Calculated properties

HCOOH on O-precovered Ru(0001) (11.8 O/nm²), 1.02 nm² cell by rev-vdW-DF2 → shortest adsorbate-to-substrate O–Ru bond distance 2.15 Å, longest intra-adsorbate O-C bond length 1.31 Å, intra-adsorbate C–H bond length 1.10 Å, intra-adsorbate O–H bond length 0.99 Å